Simulation summary

DFT (PBEsol) run on titanium tantalum vanadium silicide TiTa2VSi8 (C2), neutral vacant Si site (next to 4 Si, 2 Ta, 1 Ti and 1 V), 36-atom cell, μ_i = μ_i(pure element) finished: formation energy = 0.38 eV
DFT (r2SCAN) run on As2Ga2InSb (Cm) (remark: doubtful: the gap is so narrow that the bands may be inverted) finished: hole mass (harmonic mean over directions) = 0.053 m_e
hybrid DFT (HSE06) run on indium gallium aluminum nitride InGa2Al2N5 (Imm2) finished: lattice constant a = 3.201 Å, lattice constant b = 16.07 Å, lattice constant c = 4.535 Å
r²SCAN+D3(BJ) run on zirconium tin selenide ZrSnSe4 (Cmc21), two-dimensional (2D) nanosheet, 1-layer finished: ionization energy = 5.22 eV
r²SCAN+SOC run on delta′-NTi2, La-on-Ti substitution, 1 of 20 replaced finished: density of states within about 0.4 eV of the Fermi level = 0.539 states/eV per atom
hybrid DFT (HSE06) run on triclinic CuWO4 (P-1), (110) surface, 6.9 Å film (remark: not the ground state) finished: calculated band gap = 2.78 eV; vs observed: bulk CuWO4 (P-1): band gap = 2.3 eV
DFT (r2SCAN) run on A15 GaNb3 (Pm-3n) finished: density = 8.432 g/cm³, mean distance to the nearest neighbour = 2.655 Å, lattice constant a = 5.158 Å, mean distance from Nb to its 14 nearest neighbours = 2.997 Å; vs observed: a = 5.165 Å (A15)
DFT (r2SCAN) run on lithium thallium bromide Li3Tl2Br5 (C2/m) finished: formation energy = -1.52 eV per atom